Calculated properties

TlPO4 (thallium(III) phosphate) (Cmcm, orthorhombic), O–P antisite pair, charge: 0 | r2SCAN (remark: ends as another defect, in which an exchanged atom lies far from the site that it was given) | formation energy of a pair of neighbouring anti-site defects 10.43 eV
Ba3CaIr2O9 (C2/c, monoclinic), Ba–Ca antisite pair, charge: 0 | r2SCAN | formation energy of a pair of neighbouring anti-site defects 3.38 eV
Sc3Mn2Ga9 (Immm, orthorhombic), Ga–Mn antisite pair, charge: 0 | r2SCAN | formation energy of a pair of neighbouring anti-site defects 0.98 eV
Sr3Sn5S12 (Ia-3d, cubic), Sn–Sr antisite pair, charge: 0 | r²SCAN+rVV10 | formation energy of a pair of neighbouring anti-site defects 0.53 eV